First-principles data

When orthorhombic ZrTa₂C in Cmmm, No. 65 (+1% (001) biaxial strain) is calculated with DFT-r2SCAN, the distance from C to its farthest first-shell neighbor is 2.442 Å and the out-of-plane strain ε⊥ for the (001) orientation is -0.448 %. We ran DFT-r2SCAN on orthorhombic Al₄CO₄ in Cmc2₁, No. 36 (-2% [010] uniaxial strain) and found that its distance from C to its farthest first-shell neighbor is 1.951 Å and its average lateral strain is 0.529 %. When monoclinic C₃IN in P2₁/m, No. 11 (1.5 GPa) is calculated with HSE06+D3, the distance from C to its farthest first-shell neighbor is 1.353 Å and the ΔV/V0 is -15.18 %. When orthorhombic Sn₂Ge₄SiC in Fmm2, No. 42 (+0.8% [001] uniaxial strain) is calculated with DFT-r2SCAN, the distance from C to its farthest first-shell neighbor is 2.234 Å and the average lateral strain is -0.221 %. When orthorhombic SnCSi in Imm2, No. 44 (-1.2% (001) biaxial strain) is calculated with DFT-r2SCAN, the distance from C to its farthest first-shell neighbor is 2.221 Å and the out-of-plane strain ε⊥ for the (001) orientation is 1.047 %. We ran r2SCAN+D3(BJ) on monoclinic CH₅NO₂ in Pc, No. 7 (3 GPa) and found that its distance from C to its farthest first-shell neighbor is 1.105 Å and its ΔV/V0 is -12.15 %. When orthorhombic HfSiC₂ in Pmc2₁, No. 26 is calculated with DFT-HSE06, the distance from C to its farthest first-shell neighbor is 2.106 Å. We ran DFT-HSE06 on monoclinic Sr₂CAs₂ClBr in Cm, No. 8 (-1.5% [010] uniaxial strain) and found that its distance from C to its farthest first-shell neighbor is 1.749 Å and its average lateral strain is 0.512 %.